PBEsol (partly with r²SCAN force constants) + T-matrix and Boltzmann transport run on zinc-blende InP [F-43m], Ta on In's site, neutral, 2 unpaired electrons, 1e20 defects/cm³, 300 K, relaxation-time approximation (remark: the same calculation in r2SCAN missed its lab check; leaves out scattering by the defect's spin or reorientation; from a small supercell, whose images affect the defect strongly) finished: frequency at which the cumulative κL reaches 50% of its total = 1.3 THz, MFP below which phonons contribute 50% of the lattice thermal conductivity = 380 nm
HSE06 (partly with r²SCAN force constants) + T-matrix and Boltzmann transport run on Ga1 In1 O4 Zn1 [#160], point defect Nb(Zn), modeled as ordered, q = +3 defects at 1E20/cm³, 300 K, single-mode relaxation-time approximation, no phonon scattering by electrons or holes (remark: the same calculation in r2SCAN missed its lab check on dopants that give free carriers; the defect's scattering is probably a little low; the real, disordered material conducts heat much less well) finished: frequency at which the cumulative κL reaches 50% of its total = 1.3 THz, MFP below which phonons contribute 50% of the lattice thermal conductivity = 220 nm
r²SCAN + T-matrix and Boltzmann transport run on 4H-SiC, point defect Sr(Si), 1×10²⁰ cm⁻³ defects of charge -2 on quasi-cubic Si sites of the 4H lattice, at 300 K within the RTA, ignoring scattering by free carriers (remark: this method missed its lab check on dopants that give free carriers; the defect's scattering is probably a little low; may not be converged in the phonon mesh) finished: frequency at which the cumulative κL reaches 50% of its total = 2.6 THz, MFP below which phonons contribute 50% of the lattice thermal conductivity = 250 nm
PBEsol (partly with r²SCAN force constants) + T-matrix and Boltzmann transport run on C [#227], point defect H(i), charge state -1, free-carrier scattering neglected, defect concentration 1 × 10²⁰ cm⁻³, T = 300 K, RTA (remark: the same calculation in r2SCAN missed its lab check on dopants that give free carriers; from a small supercell, whose images affect the defect strongly) finished: frequency at which the cumulative κL reaches 50% of its total = 8.0 THz, MFP below which phonons contribute 50% of the lattice thermal conductivity = 880 nm
r²SCAN + T-matrix and Boltzmann transport run on beta-Si3N4 [P63/m], vacancy on N's site, 6h N site, charge +1, no free-carrier scattering, 1e20 defects/cm³, 300 K, relaxation-time approximation (remark: this method missed its lab check on dopants that give free carriers; the defect's scattering is probably a little low; this method makes the pure crystal's conductivity far too high; a lower structure may have been missed; this charge state may not be the stable one) finished: frequency at which the cumulative κL reaches 50% of its total = 3.1 THz, MFP below which phonons contribute 50% of the lattice thermal conductivity = 320 nm
r²SCAN + T-matrix and Boltzmann transport run on Mg1 O1 [#225], point defect Se(O), charge state 0, defect concentration 1×10²⁰ cm⁻³, T = 300 K, within the RTA (remark: this method missed its lab check) finished: frequency at which the cumulative κL reaches 50% of its total = 5.6 THz, MFP below which phonons contribute 50% of the lattice thermal conductivity = 31 nm
HSE06 (partly with r²SCAN force constants) + T-matrix and Boltzmann transport run on diamond cubic Si [#227], point defect Li(i), charge state +1, free-carrier scattering neglected, defect concentration 1 × 10²⁰ cm⁻³, T = 300 K, RTA (remark: the same calculation in r2SCAN missed its lab check on dopants that give free carriers) finished: frequency at which the cumulative κL reaches 50% of its total = 2.3 THz, MFP below which phonons contribute 50% of the lattice thermal conductivity = 850 nm
HSE06 (partly with r²SCAN force constants) + T-matrix and Boltzmann transport run on bixbyite In2O3 [#206], point defect Fe(In), S6-symmetric In site, neutral, 5 unpaired electrons, 1e20 defects/cm³, 300 K, relaxation-time approximation (remark: the same calculation in r2SCAN missed its lab check; leaves out scattering by the defect's spin or reorientation) finished: frequency at which the cumulative κL reaches 50% of its total = 1.6 THz, MFP below which phonons contribute 50% of the lattice thermal conductivity = 120 nm
PBEsol (partly with r²SCAN force constants) + T-matrix and Boltzmann transport run on wurtzite AlN, point defect Gd(Al), charge state 0, defect concentration 1×10²⁰ cm⁻³, T = 300 K, within the RTA (remark: the same calculation in r2SCAN missed its lab check) finished: frequency at which the cumulative κL reaches 50% of its total = 6.9 THz, MFP below which phonons contribute 50% of the lattice thermal conductivity = 45 nm
PBEsol (partly with r²SCAN force constants) + T-matrix and Boltzmann transport run on α-Al2O3, point defect Zr(Al), charge state +1, free-carrier scattering neglected, defect concentration 1 × 10²⁰ cm⁻³, T = 300 K, RTA (remark: the same calculation in r2SCAN missed its lab check on dopants that give free carriers; the defect's scattering is probably a little low) finished: frequency at which the cumulative κL reaches 50% of its total = 4.8 THz, MFP below which phonons contribute 50% of the lattice thermal conductivity = 37 nm